Crystal	Symmetry	System	Functional	Result
NiCu5 (11-20) surface	P-3m1, No. 164	5.0 Å thick film	MACE-MPA-0 (machine-learned potential)	surface energy 1.67 J/m²
InGa2Sb3 (110) surface	Cmc21, No. 36	8.6 Å thick film	DFT-PBEsol	electron affinity 3.80 eV